DFT results

[transition-state theory on r²SCAN+rVV10] a-SiCN:H (39 at.% H, Si₃₆N₂₂C₂₈H₅₄), reaction Si-N + HF → Si-F + H-N of one molecule with one Si-N bond, at one 1.73 Å bond picked as typical, with the attacked Si bonded to 1 H and 3 N, and the leaving N to 3 Si at angles of 100° and 131° to the bond (remark: not checked against measurements; the glass is a bond-switching model; the attacked bond doesn't fully break; a higher saddle may lie on the way; no tunnelling or back reaction): decadic logarithm of the kinetic prefactor in s⁻¹ with the zero-point vibrational term at 900 °C = 12.4
[transition-state theory on r²SCAN+rVV10] organosilicate glass (SiCOH) with CH3/Si = 2/3 (Si₂₇C₁₈O₄₅H₅₄ model), reaction Si-O + HF → Si-F + H-O of one molecule with one Si-O bond, at one 1.63 Å bond picked as typical, with the attacked Si bonded to 3 O and 1 C, and the leaving O to 2 Si at an angle of 145° to the bond (remark: not checked against measurements; the glass is a bond-switching model; no tunnelling or back reaction): decadic logarithm of the kinetic prefactor in s⁻¹ with the zero-point vibrational term at 25 °C = 12.3, log10 rate coefficient (s⁻¹, molecule already at the bond, 400 °C) = 1.9, common logarithm of the rate per bond in s⁻¹ at sorption equilibrium with 1 bar of gas at 400 °C = -1.7, decadic logarithm of the kinetic prefactor in s⁻¹ with the zero-point vibrational term at 400 °C = 11.8, log10 rate coefficient (s⁻¹, molecule already at the bond, 900 °C) = 5.9, common logarithm of the rate per bond in s⁻¹ at sorption equilibrium with 1 bar of gas at 900 °C = 1.4